First-principles data

Task: estimate the RPBE on rescaled r²SCAN geometries result for S trapped at a vacancy of Sc in Al3Sc [Pm-3m] (S next to 4 Al and 1 Sc, including the vacancy's formation, S taken from H2S with release of H2, removed Sc referred to the pure element) (remark: not checked against measurements).
Answer: solution energy (without zero-point energy) 2.86 eV and solution energy (with zero-point energy from r2SCAN) 2.77 eV

Task: estimate the ωB97X-D3(BJ) result for the formation of NbF₄ and SiCl₃F from NbF₅ and SiCl₃ via gas-phase abstraction.
Answer: activation entropy at 298 K and 1 bar (from separated reactants, doublet path) -169.8 J/(mol K) and zero-point contribution to the activation enthalpy (from separated reactants, doublet path) 2.0 kJ/mol

Task: estimate the transition-state theory on rev-vdW-DF2//r²SCAN+rVV10 result for the reaction Mo(CO)6 → Mo(CO)5* + CO* at a full inhibitor layer of CF3COOH (bound by CF3COOH → C2OF3* + O* + ½ H2; 3.4 per nm²) on bare W(110) (1.48 nm² cell, gas at 10 Pa) (remark: not checked against measurements; a higher saddle may lie on the way; the inhibitors move aside, over an unknown barrier; with estimated vibrations).
Answer: log10 of the forward rate per site in s⁻¹, ignoring the reverse reaction (250 °C) -0.5

Task: estimate the HSE06 on r²SCAN+rVV10 geometries result for ZB Al₀.₇₅Sc₀.₂₅N containing 4.17% calcium and 4.17% zirconium (cation basis) (stress-free, Al₃₂Sc₁₂Zr₂Ca₂N₄₈ SQS supercell, one configuration) (remark: not checked against measurements).
Answer: highest filled level relative to the wurtzite phase's (aligned at the anions) 0.12 eV and lowest empty level relative to the wurtzite phase's (aligned at the anions) -0.42 eV